Formula & Space group & Method & Remark & Magnetic moment [μB per atom] \\
\hline
hexagonal VSe & P6$_3$/mmc & HSE03 & not the ground state & 1.47 \\